Calculated properties

r²SCAN run on Cu impurity at the Σ7 (321)[-111] symmetric tilt grain boundary of face-centered cubic Ir, solute replacing Ir at 2.5 Å from the GB plane, coverage of 1 atom per 0.83 nm² (remark: this method missed its lab check) finished: energy of the segregated solute minus that of the solute on a substitutional site in bulk Ir = -0.11 eV